Computed values

Within at 0 K, r2SCAN+rVV10, tetragonal GaScZnO<sub>4</sub> in #95 is found to have a max. clamped EO coefficient r<sub>ij</sub> of 0.02 pm/V, a largest n³r at constant strain of 0.10 pm/V and a maximum clamped electro-optic figure of merit n³r/ε (ε along the field) of 0.01 pm/V.

orthorhombic Ag<sub>2</sub>SiO<sub>3</sub> in #19 was studied in at 0 K, r2SCAN, where its max. clamped EO coefficient r<sub>ij</sub> equals 0.32 pm/V, its largest clamped electro-optic figure of merit n³r/ε with ε along the field equals 0.32 pm/V and its maximum clamped electro-optic figure of merit n³r equals 2.82 pm/V.

Within at 0 K, r2SCAN, monoclinic Cd<sub>3</sub>NaRbO<sub>4</sub> in #8 is found to have a max. clamped EO coefficient r<sub>ij</sub> of 5.27 pm/V, a maximum clamped electro-optic figure of merit n³r/ε (ε along the field) of 4.43 pm/V and a largest n³r at constant strain of 45.5 pm/V.

Within at 0 K, r2SCAN+rVV10, AlI3Cl4 in Pmn21 is found to have a max. clamped EO coefficient r<sub>ij</sub> of 40.60 pm/V, a largest n³r at constant strain of 207.7 pm/V and a maximum clamped electro-optic figure of merit n³r/ε (ε along the field) of 44.42 pm/V.

Within at 0 K, r2SCAN+rVV10, Sr(SH)Br in P63mc is found to have a max. clamped EO coefficient r<sub>ij</sub> of 1.23 pm/V, a largest n³r at constant strain of 5.7 pm/V and a maximum clamped electro-optic figure of merit n³r/ε (ε along the field) of 1.35 pm/V.

Ho3GaS6 in Cmc21 was studied in at 0 K, r2SCAN, where its max. clamped EO coefficient r<sub>ij</sub> equals 2.56 pm/V, its largest clamped electro-optic figure of merit n³r/ε with ε along the field equals 3.09 pm/V and its maximum clamped electro-optic figure of merit n³r equals 39.0 pm/V.

Within at 0 K, r2SCAN+rVV10, rhombohedral InBi<sub>3</sub>Se<sub>6</sub> in #160 is found to have a max. clamped EO coefficient r<sub>ij</sub> of 2.26 pm/V, a largest n³r at constant strain of 118.0 pm/V and a maximum clamped electro-optic figure of merit n³r/ε (ε along the field) of 5.41 pm/V.

tetragonal BeCdSe<sub>2</sub> in #122 was studied in at 0 K, r2SCAN, where its max. clamped EO coefficient r<sub>ij</sub> equals 2.44 pm/V, its largest clamped electro-optic figure of merit n³r/ε with ε along the field equals 4.11 pm/V and its maximum clamped electro-optic figure of merit n³r equals 38.42 pm/V.

Within at 0 K, r2SCAN+rVV10, rhombohedral Sn<sub>3</sub>WP<sub>6</sub>O<sub>24</sub> in #146 is found to have a max. clamped EO coefficient r<sub>ij</sub> of 1.82 pm/V, a largest n³r at constant strain of 9.4 pm/V and a maximum clamped electro-optic figure of merit n³r/ε (ε along the field) of 1.23 pm/V.

Within at 0 K, r2SCAN, defect chalcopyrite HgGa2Te4 in I-4 is found to have a max. clamped EO coefficient r<sub>ij</sub> of 8.61 pm/V, a largest clamped electro-optic figure of merit n³r/ε with ε along the field of 18.93 pm/V and a maximum clamped electro-optic figure of merit n³r of 266.6 pm/V.

defect chalcopyrite Ga<sub>2</sub>HgS<sub>4</sub> in #82 was studied in at 0 K, r2SCAN, where its max. clamped EO coefficient r<sub>ij</sub> equals 5.87 pm/V, its largest clamped electro-optic figure of merit n³r/ε with ε along the field equals 7.80 pm/V and its maximum clamped electro-optic figure of merit n³r equals 87.5 pm/V.

Within at 0 K, r2SCAN+rVV10, tetragonal Pr<sub>2</sub>PbSe<sub>4</sub> in #122 is found to have a max. clamped EO coefficient r<sub>ij</sub> of 1.95 pm/V, a maximum clamped electro-optic figure of merit n³r of 65.0 pm/V and a largest clamped electro-optic figure of merit n³r/ε with ε along the field of 1.66 pm/V.